Calculated properties

According to r2SCAN+rVV10, InSeI (P3m1) has a calculated E_g^dir of 1.98 eV.

According to r2SCAN, Fe2SeI4 (#5) has a maximum local magnetic moment of 3.47 μ_B, a magnetization of 0.00 T and an energy of the lowest non-ferromagnetic order relative to the ferromagnetic state of -297 meV per magnetic atom.

At the r2SCAN level, NpRh2GaSi (#129) shows a cell volume per atom of 17.3 Å3/atom.

At the r2SCAN level, Tl5Mo6Te8 (#38) (non-spin-polarized) shows a cell volume per atom of 31.6 Å3/atom.

At the r2SCAN level, Fe6NiSn (R-3m) shows a formation energy per atom of 0.05 eV/atom.

At the HSE06 level, Cs2PbSnI6 (#149) shows a cell volume per atom of 53.6 Å3/atom.

According to r2SCAN+U, K4MgCr2F11 (C2/c) has a maximum local magnetic moment of 3.08 μ_B, a magnetization of 0.00 T and an energy of the lowest non-ferromagnetic order relative to the ferromagnetic state of -1.6 meV per magnetic atom.

At the r2SCAN level, MnP4 (Cc) shows a magnetic moment of 0.00 μ_B/atom.